Fe + Rh system (two neutral atoms in free space), head-on approach along the lowest potential curve found, at the stated c.m. energy by scalar-relativistic CCSD(T) (remark: not checked against measurements; less sure, as one determinant describes the pair poorly) => turning-point distance for a collision energy of 1 eV 1.675 Å, turning-point distance for a collision energy of 3 eV 1.602 Å, turning-point distance for a collision energy of 10 eV 1.439 Å
an isolated pair of neutral As and Nb atoms, lowest electronic state found, head-on collision, by centre-of-mass energy by scalar-relativistic Hartree-Fock (remark: not checked against measurements) => turning-point distance for a collision energy of 1 eV 2.038 Å, turning-point distance for a collision energy of 3 eV 1.906 Å, turning-point distance for a collision energy of 10 eV 1.667 Å, turning-point distance for a collision energy of 30 eV 1.410 Å, turning-point distance for a collision energy of 100 eV 1.123 Å, turning-point distance for a collision energy of 300 eV 0.860 Å
C + Bi system (two neutral atoms in free space), head-on approach along the lowest potential curve found, at the stated c.m. energy by scalar-relativistic ωB97M-V (remark: not checked against measurements; lacks spin-orbit coupling, which matters here) => turning-point distance for a collision energy of 1 eV 1.567 Å, turning-point distance for a collision energy of 3 eV 1.503 Å, turning-point distance for a collision energy of 10 eV 1.364 Å, turning-point distance for a collision energy of 30 eV 1.171 Å, turning-point distance for a collision energy of 100 eV 0.914 Å
Na + Sb system (two neutral atoms in free space), head-on approach along the lowest potential curve found, at the stated c.m. energy by scalar-relativistic Hartree-Fock (remark: not checked against measurements) => turning-point distance for a collision energy of 1 eV 2.311 Å, turning-point distance for a collision energy of 3 eV 2.043 Å, turning-point distance for a collision energy of 10 eV 1.646 Å, turning-point distance for a collision energy of 30 eV 1.298 Å, turning-point distance for a collision energy of 100 eV 1.002 Å, turning-point distance for a collision energy of 300 eV 0.760 Å